Computed values

Task: estimate the DFT-r2SCAN result for Mg2Si (Fm-3m).
Answer: theoretical band gap 0.44 eV
Experimentally, Mg2Si (Fm-3m) has a band gap of 0.8 eV (approximate value).

Q: What does DFT-r2SCAN give for orthorhombic ScGaS3 (#36) (temperature: 900, carriers: electrons, doping: 19)?
A: The electron mobility μ_e at 900 K along the second-highest-mobility axis (AMSET) is 2 cm²/(V s), the relative contribution of polar optical phonons to electron scattering in the pure crystal at 900 K is 98 %, the Fröhlich scattering rate for electrons in the pristine material at 900 K is 384.3 per ps, the AMSET carrier mobility at an n-type doping level of 10¹⁹ cm⁻³ and T = 900 K is 4 cm²/(V s), the n-type electrical conductivity from AMSET at a carrier density of 10¹⁹ cm⁻³ and T = 900 K is 6 S/cm and the (S²σ)_max along the best-performing axis (n-type, T = 900 K, AMSET) is 15.3 μW/(cm K²).

Task: estimate the r²SCAN+rVV10 result for monoclinic Sb2As3Se9 (#14).
Answer: average volume per atom 28.2 Å³ per atom

Q: What does derived from AMSET without the carriers' screening of phonons (r²SCAN's bands fitted to HSE06's, with spin-orbit coupling), and from the phonons' Boltzmann equation (r²SCAN+rVV10) give for monoclinic Pb2P2S6 (lead hexathiohypodiphosphate) (#14)?
A: The maximum p-type thermoelectric figure of merit at 600 K (κ_L scaled from 300 K) is 0.438.

Task: estimate the G₀W₀@r²SCAN result for hexagonal Ti3Ge (#194) (start: r²SCAN).
Answer: hot-electron lifetime at 2 eV (G0W0) 3.4 fs, electron λ_inel (2 eV, G₀W₀) 0.8 nm, inelastic lifetime τ of 2 eV holes in the G0W0 approximation 3.2 fs, G0W0 hole inelastic mean free path at 2 eV 0.8 nm and electron λ_inel (5 eV, G₀W₀) 0.3 nm

Task: estimate the DFT-r2SCAN result for CaSmMgNbO6 (Pc).
Answer: modulus of rigidity (G) 85 GPa and E-modulus 216 GPa

Task: estimate the DFT-r2SCAN result for monoclinic Ca5VO6 (#12).
Answer: volumetric mass density 3.69 g/cc, energy above the convex hull of competing phases 35 meV atom⁻¹ and crystal binding energy relative to isolated atoms 5.71 eV/atom

Q: What does strained cells' levels (r²SCAN, without spin-orbit coupling) give for Mg2CdZnSe4 (I-42m)?
A: The electron DP constant is 3.8 eV.

Task: estimate the DFT-r2SCAN result for NaReF6 (P42/mcm).
Answer: modulus of rigidity (G) 7 GPa and E-modulus 19 GPa

Q: What does Meep, on r²SCAN+rVV10 give for orthorhombic La3Mg7In4 (#71)?
A: The photomask dense-line image contrast is 93.9 % and the mask's best-focus shift between two pitches is 18.9 nm.

Q: What does Boltzmann equation in r²SCAN+rVV10 give for orthorhombic Ba3ThS7 (#44)?
A: The relative coherence contribution to the lattice thermal conductivity at 300 K (dispersion-corrected r2SCAN) is 4.12 %, the κ_L,max/κ_L,min at 300 K (r2SCAN, BTE) is 1.51, the lattice contribution to the thermal conductivity along the least conducting axis at 300 K, calculated by solving the BTE with the r²SCAN functional is 2.18 W m-1 K-1, the mean phonon Γ/ω (r2SCAN+vdW, 300 K) is 1.9 % and the κ_l,avg (300 K, phonon BTE, r2SCAN) is 2.79 W m-1 K-1.

Task: estimate the DFT-HSE06 result for tetragonal Ca3AlSbO7 (#107).
Answer: theoretical direct gap E_g^dir 4.34 eV, volumetric mass density 4.34 g/cc and energy above the convex hull of competing phases 96 meV atom⁻¹

Task: estimate the isotropic Eliashberg theory in r²SCAN result for Ca3TmRh8 (R3m).
Answer: r2SCAN superconducting transition temperature from isotropic Eliashberg theory including any spin-orbit correction 6.9 K

Task: estimate the DFT-r2SCAN result for a (041)-oriented surface of orthorhombic PrTl2 (#65).
Answer: surface energy 0.81 J/m²

Q: What does DFT-r2SCAN give for a (10-14)-oriented surface of rhombohedral Ba2BiNbO6 (#148)?
A: The surface energy is 0.64 J/m².

Q: What does phonons at Γ and the response to a field (r²SCAN+rVV10) give for AlSiTe (R-3m)?
A: The static permittivity entered in the AMSET transport calculation is 9.4 and the effective polar optical phonon energy is 38 meV.

Task: estimate the Boltzmann equation in r²SCAN result for La2SnO5 (Pnma).
Answer: mean fractional phonon linewidth at T = 300 K from r²SCAN Boltzmann transport calculations 8.35 %

Task: estimate the DFT-PBEsol result for monoclinic Pb3GeO5 (#4).
Answer: K_0 29 GPa

Q: What does DFT-r2SCAN give for orthorhombic Gd2GaSbO7 (#74) (remark: without LO-TO splitting)?
A: The highest phonon wavenumber at q = 0 (without LO–TO splitting) is 767 1/cm.

Task: estimate the r²SCAN, without spin-orbit coupling, averaged at 300 K, over all directions result for AlAsO4 (I-4).
Answer: average hole effective mass 15.80 m_e

Task: estimate the DFT-HSE06 result for trigonal Li2HfN2 (#164).
Answer: E_form -1.25 eV/atom

Task: estimate the DFT-r2SCAN result for the (001) surface of Cu2ZnSnS4 (I-42m) (remark: may be polar).
Answer: surface energy 1.15 J/m²

Q: What does Boltzmann equation in PET-OMAD, on a structure that the potential relaxed and DFT didn't give for rhombohedral In7Te10 (#155) (temperature: 300, grain: 50)?
A: The average lattice thermal conductivity at 300 K from the Boltzmann transport equation with a machine-learned potential is 0.40 W m-1 K-1, the κ_ph at 300 K along the most thermally conductive direction, from the BTE using a machine learning potential (MLP) is 0.52 W m-1 K-1, the phonon thermal conductivity κ_ph in the direction where it is lowest, from the Boltzmann equation with an ML potential at 300 K is 0.34 W m-1 K-1, the highest-to-lowest directional ratio of lattice thermal conductivity κ_l at 300 K obtained by solving the BTE with a machine learning potential (MLP) is 1.52, the isotopically pure mean κ_L at 300 K (MLIP, BTE) is 0.40 W m-1 K-1 and the average phonon linewidth-to-frequency ratio at 300 K from the Boltzmann transport equation with a machine-learned interatomic potential is 2.60 %.

Task: estimate the DFT-r2SCAN result for a (02-21)-oriented surface of rhombohedral Mn7F16 (#148).
Answer: surface energy 0.56 J/m²

Task: estimate the r²SCAN, harmonic result for orthorhombic La2Zn3Ge6 (#63).
Answer: one-dimensional root-mean-square displacement of germanium at 298 K from r2SCAN 0.0873 Å

Task: estimate the r²SCAN+rVV10 result for tetragonal ordered BeTe0.5Se0.5 (#122).
Answer: magnetic moment 0.00 μ_B/atom

Q: What does Boltzmann equation in the hybrid HSE06 give for tetragonal ZnAl2GeN4 (#121)?
A: The ratio of coherences' conductivity κ_C to total lattice thermal conductivity at 300 K (Boltzmann equation, HSE06) is 0.20 %, the ratio of κ_L along the most conductive direction to that along the least conductive at 300 K (Boltzmann transport, HSE06) is 1.11, the HSE06 Boltzmann-transport lattice thermal conductivity κ_l along the poorest-conducting direction at 300 K is 75.46 W m-1 K-1, the mean relative phonon linewidth at 300 K (BTE, HSE06) is 0.43 % and the HSE06 lattice thermal conductivity κ_lat at 300 K, averaged over x, y and z is 80.8 W m-1 K-1.

Q: What does DFT-r2SCAN give for hexagonal YV3Co3Sn6 (#183)?
A: The average volume per atom is 17.7 Å³ per atom.

Q: What does DFT-r2SCAN give for Ni7Zn2Ga3 (Fmmm)?
A: The theoretical band gap is 0.00 eV.

Task: estimate the DFT-HSE06 result for Y9Al5S21 (R3).
Answer: average volume per atom 20.9 Å³ per atom

Q: What does HSEsol give for lanthanum hafnate pyrochlore?
A: The theoretical band gap is 5.86 eV.
Experimentally, La2Hf2O7 (Fd-3m) has a band gap of 5.6 eV (film, photoconductivity).

Q: What does DFT-r2SCAN give for the (0001) surface of Fe7Co (R-3m)?
A: The surface energy is 2.73 J/m².